formula  symmetry  system  theory  remark  calculated E_gap [eV]  experimental value
orthorhombic CsPbBr3 (cesium lead tribromide)  Cmcm  +2% uniaxial deformation along [100], cell otherwise fixed  N12  -  2.81  -
monoclinic C6Cl4O6Ru2  C2/m  pressure: 2 GPa  DD-RSH-CAM  -  5.81  -
Al5N3PAs  Imm2  -1% biaxial strain in the (010) plane  DFT (r2SCAN)  doubtful: the gap is so narrow that the bands may be crossed or inverted  0.10  -
tetragonal NOClF4  I4cm  -  HSE06+D3  -  3.65  -
monoclinic CH7N7O4  Pc  -  HSE06+D3(BJ)  -  4.07  -
Ge5SiC4  Imm2  at 3 GPa  DFT (PBEsol)  -  0.00  -
trigonal ScTi3Bi2P2  P-3m1  P3m1 chemical order, 2% hetero-pairs  hybrid DFT (HSE06)  -  0.00  -
cubic Mn2CoAl  F-43m  (110)-plane biaxial strain: +1.5%  PBEsol+DMFT  -  0.00  -
Cr6GaGe  Pm-3  +2.4% biaxial strain in the (001) plane  DFT (PBEsol)  -  0.00  -
orthorhombic TaNiGa  Cmcm  -  hybrid DFT (HSE06)  -  0.00  -
scheelite-type KTcO4  I41/a  -  hybrid DFT (HSE06)  -  4.79  -
Co3Si  P63/mmc  +3% uniaxial strain along [1-100]  hybrid DFT (HSE06)  -  0.00  unstrained Co3Si (phase not stated): band gap = 0 eV (metallic, no gap)
rhombohedral Ag6AsPO8  R3  (10-10)-plane biaxial strain: -4.5%  DFT (r2SCAN)  doubtful: the cells may differ in a second way, such as a distortion that only some of them made, so their differences needn't come from the stated change  0.46  -
hexagonal LaCuSb  P6_3/mmc  same cell size and shape as LaAuSb  hybrid DFT (HSE06)  -  0.00  -
trigonal TlSnSbBr6  P312  (0001)-plane biaxial strain: -1.2%  hybrid DFT (HSE06)  -  2.74  -
orthorhombic AuHg2InS4  Pmn2_1  -  hybrid DFT (HSE06)  -  1.71  -